gaseous ZrCpF2, name: (cyclopentadienyl)difluorozirconium by binary-encounter-Bethe (BEB) theory on Hartree-Fock orbitals with an ωB97M-V threshold (remark: not checked against measurements; Hartree-Fock's electronic state may differ from DFT's) → ⟨σ_ion v⟩ for Maxwellian electrons at kT_e = 2 eV 7.8e-16 m³/s, ⟨σ_ion v⟩ for Maxwellian electrons at kT_e = 3 eV 4.3e-15 m³/s, ⟨σ_ion v⟩ for Maxwellian electrons at kT_e = 5 eV 2.2e-14 m³/s, ⟨σ_ion v⟩ for Maxwellian electrons at kT_e = 10 eV 1.1e-13 m³/s
gaseous ZnEt(NiPr2), name: (diisopropylamido)(ethyl)zinc by binary-encounter-Bethe (BEB) theory on Hartree-Fock orbitals with an ωB97M-V threshold (remark: not checked against measurements) → ⟨σ_ion v⟩ for Maxwellian electrons at kT_e = 2 eV 9e-16 m³/s, ⟨σ_ion v⟩ for Maxwellian electrons at kT_e = 3 eV 5.7e-15 m³/s, ⟨σ_ion v⟩ for Maxwellian electrons at kT_e = 5 eV 3.4e-14 m³/s, ⟨σ_ion v⟩ for Maxwellian electrons at kT_e = 10 eV 1.8e-13 m³/s
gaseous Zr(OiPr)3, name: triisopropoxozirconium by binary-encounter-Bethe (BEB) theory on Hartree-Fock orbitals with an ωB97M-V threshold (remark: not checked against measurements; Hartree-Fock's electronic state may differ from DFT's) → ⟨σ_ion v⟩ for Maxwellian electrons at kT_e = 2 eV 1.5e-15 m³/s, ⟨σ_ion v⟩ for Maxwellian electrons at kT_e = 3 eV 7.6e-15 m³/s, ⟨σ_ion v⟩ for Maxwellian electrons at kT_e = 5 eV 4.1e-14 m³/s, ⟨σ_ion v⟩ for Maxwellian electrons at kT_e = 10 eV 2.1e-13 m³/s
gaseous SeH(NEtMe), name: (ethylmethylamido)hydridoselenium by binary-encounter-Bethe (BEB) theory on Hartree-Fock orbitals with an ωB97M-V threshold (remark: not checked against measurements) → ⟨σ_ion v⟩ for Maxwellian electrons at kT_e = 2 eV 5e-16 m³/s, ⟨σ_ion v⟩ for Maxwellian electrons at kT_e = 3 eV 3.5e-15 m³/s, ⟨σ_ion v⟩ for Maxwellian electrons at kT_e = 5 eV 2.1e-14 m³/s, ⟨σ_ion v⟩ for Maxwellian electrons at kT_e = 10 eV 1e-13 m³/s
gaseous ZrF(NMe2), name: (dimethylamido)fluorozirconium by binary-encounter-Bethe (BEB) theory on Hartree-Fock orbitals with an ωB97M-V threshold (remark: not checked against measurements; Hartree-Fock's electronic state may differ from DFT's; a ground state's spin is unsure) → ⟨σ_ion v⟩ for Maxwellian electrons at kT_e = 2 eV 1.6e-15 m³/s, ⟨σ_ion v⟩ for Maxwellian electrons at kT_e = 3 eV 6.7e-15 m³/s, ⟨σ_ion v⟩ for Maxwellian electrons at kT_e = 5 eV 2.8e-14 m³/s, ⟨σ_ion v⟩ for Maxwellian electrons at kT_e = 10 eV 1.1e-13 m³/s
gaseous SiF4(thf), name: tetrafluoro(tetrahydrofuran)silicon by binary-encounter-Bethe (BEB) theory on Hartree-Fock orbitals with an ωB97M-V threshold (remark: not checked against measurements) → ⟨σ_ion v⟩ for Maxwellian electrons at kT_e = 2 eV 9.4e-17 m³/s, ⟨σ_ion v⟩ for Maxwellian electrons at kT_e = 3 eV 1.1e-15 m³/s, ⟨σ_ion v⟩ for Maxwellian electrons at kT_e = 5 eV 1e-14 m³/s, ⟨σ_ion v⟩ for Maxwellian electrons at kT_e = 10 eV 7.5e-14 m³/s
gaseous RuCp(allyl)(CO), name: (allyl)(carbonyl)(cyclopentadienyl)ruthenium by binary-encounter-Bethe (BEB) theory on Hartree-Fock orbitals with an ωB97M-V threshold (remark: not checked against measurements; Hartree-Fock's electronic state may differ from DFT's) → ⟨σ_ion v⟩ for Maxwellian electrons at kT_e = 2 eV 1e-15 m³/s, ⟨σ_ion v⟩ for Maxwellian electrons at kT_e = 3 eV 6.5e-15 m³/s, ⟨σ_ion v⟩ for Maxwellian electrons at kT_e = 5 eV 3.6e-14 m³/s, ⟨σ_ion v⟩ for Maxwellian electrons at kT_e = 10 eV 1.8e-13 m³/s
gaseous HfEtCl3, name: trichloro(ethyl)hafnium by binary-encounter-Bethe (BEB) theory on Hartree-Fock orbitals with an ωB97M-V threshold (remark: not checked against measurements; Hartree-Fock's electronic state may differ from DFT's) → ⟨σ_ion v⟩ for Maxwellian electrons at kT_e = 2 eV 2.7e-16 m³/s, ⟨σ_ion v⟩ for Maxwellian electrons at kT_e = 3 eV 2.7e-15 m³/s, ⟨σ_ion v⟩ for Maxwellian electrons at kT_e = 5 eV 2.1e-14 m³/s, ⟨σ_ion v⟩ for Maxwellian electrons at kT_e = 10 eV 1.2e-13 m³/s
gaseous WF5(OH), name: pentafluoro(hydroxo)tungsten by binary-encounter-Bethe (BEB) theory on Hartree-Fock orbitals with an ωB97M-V threshold (remark: not checked against measurements; Hartree-Fock's electronic state may differ from DFT's) → ⟨σ_ion v⟩ for Maxwellian electrons at kT_e = 2 eV 1.2e-17 m³/s, ⟨σ_ion v⟩ for Maxwellian electrons at kT_e = 3 eV 2.3e-16 m³/s, ⟨σ_ion v⟩ for Maxwellian electrons at kT_e = 5 eV 3.3e-15 m³/s, ⟨σ_ion v⟩ for Maxwellian electrons at kT_e = 10 eV 3.2e-14 m³/s
gaseous SnMe2(vinyl), name: dimethyl(vinyl)tin by binary-encounter-Bethe (BEB) theory on Hartree-Fock orbitals with an ωB97M-V threshold (remark: not checked against measurements) → ⟨σ_ion v⟩ for Maxwellian electrons at kT_e = 2 eV 8.9e-16 m³/s, ⟨σ_ion v⟩ for Maxwellian electrons at kT_e = 3 eV 5.1e-15 m³/s, ⟨σ_ion v⟩ for Maxwellian electrons at kT_e = 5 eV 2.6e-14 m³/s, ⟨σ_ion v⟩ for Maxwellian electrons at kT_e = 10 eV 1.2e-13 m³/s
gaseous CoCl2(NHMe2), name: dichloro(dimethylamine)cobalt by binary-encounter-Bethe (BEB) theory on Hartree-Fock orbitals with an ωB97M-V threshold (remark: not checked against measurements; Hartree-Fock's electronic state may differ from DFT's) → ⟨σ_ion v⟩ for Maxwellian electrons at kT_e = 2 eV 3.6e-16 m³/s, ⟨σ_ion v⟩ for Maxwellian electrons at kT_e = 3 eV 3.1e-15 m³/s, ⟨σ_ion v⟩ for Maxwellian electrons at kT_e = 5 eV 2.1e-14 m³/s, ⟨σ_ion v⟩ for Maxwellian electrons at kT_e = 10 eV 1.1e-13 m³/s
gaseous VCl3(SMe), name: trichloro(methanethiolato)vanadium by binary-encounter-Bethe (BEB) theory on Hartree-Fock orbitals with an ωB97M-V threshold (remark: not checked against measurements; Hartree-Fock's electronic state may differ from DFT's) → ⟨σ_ion v⟩ for Maxwellian electrons at kT_e = 2 eV 3.7e-16 m³/s, ⟨σ_ion v⟩ for Maxwellian electrons at kT_e = 3 eV 3.2e-15 m³/s, ⟨σ_ion v⟩ for Maxwellian electrons at kT_e = 5 eV 2.3e-14 m³/s, ⟨σ_ion v⟩ for Maxwellian electrons at kT_e = 10 eV 1.2e-13 m³/s
gaseous Ni(MeCp)F, name: fluoro(methylcyclopentadienyl)nickel by binary-encounter-Bethe (BEB) theory on Hartree-Fock orbitals with an ωB97M-V threshold (remark: not checked against measurements; its ionization threshold is unsure; Hartree-Fock's electronic state may differ from DFT's) → ⟨σ_ion v⟩ for Maxwellian electrons at kT_e = 2 eV 4e-16 m³/s, ⟨σ_ion v⟩ for Maxwellian electrons at kT_e = 3 eV 2.9e-15 m³/s, ⟨σ_ion v⟩ for Maxwellian electrons at kT_e = 5 eV 1.8e-14 m³/s, ⟨σ_ion v⟩ for Maxwellian electrons at kT_e = 10 eV 9.4e-14 m³/s
gaseous IrCp(C2H4), name: (cyclopentadienyl)(ethylene)iridium by binary-encounter-Bethe (BEB) theory on Hartree-Fock orbitals with an ωB97M-V threshold (remark: not checked against measurements; Hartree-Fock's electronic state may differ from DFT's) → ⟨σ_ion v⟩ for Maxwellian electrons at kT_e = 2 eV 1.3e-15 m³/s, ⟨σ_ion v⟩ for Maxwellian electrons at kT_e = 3 eV 7.3e-15 m³/s, ⟨σ_ion v⟩ for Maxwellian electrons at kT_e = 5 eV 3.7e-14 m³/s, ⟨σ_ion v⟩ for Maxwellian electrons at kT_e = 10 eV 1.7e-13 m³/s
gaseous Si(NMe2)4, name: tetrakis(dimethylamino)silane by binary-encounter-Bethe (BEB) theory on Hartree-Fock orbitals with an ωB97M-V threshold (remark: not checked against measurements) → ⟨σ_ion v⟩ for Maxwellian electrons at kT_e = 2 eV 9.7e-16 m³/s, ⟨σ_ion v⟩ for Maxwellian electrons at kT_e = 3 eV 6.7e-15 m³/s, ⟨σ_ion v⟩ for Maxwellian electrons at kT_e = 5 eV 4.1e-14 m³/s, ⟨σ_ion v⟩ for Maxwellian electrons at kT_e = 10 eV 2.2e-13 m³/s
gaseous Mo(cod)(CO), name: carbonyl(1,5-cyclooctadiene)molybdenum by binary-encounter-Bethe (BEB) theory on Hartree-Fock orbitals with an ωB97M-V threshold (remark: not checked against measurements; Hartree-Fock's electronic state may differ from DFT's) → ⟨σ_ion v⟩ for Maxwellian electrons at kT_e = 2 eV 2.3e-15 m³/s, ⟨σ_ion v⟩ for Maxwellian electrons at kT_e = 3 eV 1.1e-14 m³/s, ⟨σ_ion v⟩ for Maxwellian electrons at kT_e = 5 eV 5.2e-14 m³/s, ⟨σ_ion v⟩ for Maxwellian electrons at kT_e = 10 eV 2.2e-13 m³/s